crystal & symmetry & system & measured & functional & remark & surface energy [J/m²] \\
\hline
wurtzite aluminium arsenide (10-10) & P63mc & 13.9 Å film & - & DFT (LDA) & - & 0.79 \\
rhombohedral Ge1 Mg5 (10-10) & R32 & 9.4 Å film & - & SevenNet-l3i5 (machine-learned potential) & - & 0.42 \\
hexagonal barium dichloride (10-10) & - & 13.8 Å film & - & DFT (r2SCAN) & - & 0.31 \\
L11 NiCu (10-10) & - & 3.6 Å film & - & vdW-DF-C09 & doubtful: it includes the strain energy of another functional's geometry & 2.84 \\
CoNi3 & P63/mmc & (0001) surface, 4.0 Å film & - & WC & doubtful: it includes the strain energy of another functional's geometry & 2.24 \\
orthorhombic ordered Mg0.4Cd0.2Zn0.4Te (010) & Imm2 & 6.7 Å film & - & CHGNet 0.3.0 (machine-learned potential) & - & 0.14 \\
orthorhombic Al5 N1 P4 (100) & Imm2 & 3.7 Å film & - & PBE+D3(BJ) & doubtful: it includes the strain energy of another functional's geometry & 0.92 \\
orthorhombic ordered Sc0.8In0.2N (010) & Immm & 6.8 Å film & - & SevenNet-l3i5 (machine-learned potential) & - & 0.98 \\
lautite (CuAsS) & Pnma & (100) surface, 11.3 Å film & - & PET-OMAD-S (machine-learned potential) & - & 0.43 \\
Ga3AlP3As & R3m & (11-20) surface, 3.9 Å film & - & SCAN & doubtful: it includes the strain energy of another functional's geometry & 0.71 \\
TaTe4 & P4/mcc & (110) surface, 13.8 Å film & - & DFT (LDA) & doubtful: it includes the strain energy of another functional's geometry & 0.43 \\
NiAs-type chromium monoantimonide (11-20) & P63/mmc & 8.0 Å film & - & DFT-PBE & - & 1.02 \\
orthorhombic B2 Fe1 Ni1 (010) & Pmc21 & 7.8 Å film & - & DFT (LDA) & doubtful & 3.43 \\
tetragonal Pb1 Pd2 Y2 (100) & P4/mbm & 3.9 Å film & - & DFT-PBEsol & - & 1.36 \\
trigonal C1 Ge1 Si6 (11-20) & P3m1 & 3.7 Å film & - & DFT-PBEsol & doubtful: it includes the strain energy of another functional's geometry & 0.80 \\
orthorhombic N3 Nb2 V1 (100) & Pmn21 & 8.7 Å film & - & DFT-PBEsol & doubtful: it includes the strain energy of another functional's geometry & 3.28 \\
rhombohedral ordered Cd0.5Zn0.5S0.5Se0.5 (11-20) & R3m & 6.0 Å film & - & PBE+D3(BJ) & doubtful: it includes the strain energy of another functional's geometry & 0.57 \\
tetragonal In1 N4 Sc2 Y1 (100) & I4/mmm & 11.6 Å film & - & DFT (r2SCAN) & - & 1.08 \\
FeB-type HfSi & Pnma & (100) surface, 13.7 Å film & - & rVV10 & doubtful: it includes the strain energy of another functional's geometry & 2.63 \\
pyrite-type platinum dibismuthide (001) & Pa-3 & 6.7 Å film & - & rev-vdW-DF2 & doubtful: it includes the strain energy of another functional's geometry & 0.79 \\
CdO & Fm-3m & (001) surface, 7.1 Å film & CdO (Fm-3m): mean surface energy 0.5 J/m² (rough surface enthalpy from heat of dissolution of powder, heat of solution calorimetry) & r2SCAN+D3(BJ) & doubtful: it includes the strain energy of another functional's geometry & 0.98 \\
LaB6 & Pm-3m & (111) surface, 7.2 Å film & - & PW91 & doubtful: it includes the strain energy of another functional's geometry & 1.57 \\
orthorhombic ordered Si1.5Ge0.5C (100) & Imm2 & 9.6 Å film & - & RPBE+D3 & doubtful: it includes the strain energy of another functional's geometry & 1.44 \\
Sr2HfSnO6 & I4/m & (100) surface, 5.7 Å film & - & revPBE & doubtful: it includes the strain energy of another functional's geometry & 0.96 \\